Task: estimate the spin-polarised G₀W₀@HSE06 result for tetragonal MnSe2Zn (P-4m2, #115) (start: HSE06).
Answer: margin from the conduction edge up to the lowest empty d level by G0W0 from HSE06 0.56 eV

Q: What does spin-polarised G₀W₀@HSE06 give for CdVF4 (P21/c) (start: HSE06)?
A: The margin from the conduction edge up to the lowest empty d level by G0W0 from HSE06 is 3.96 eV.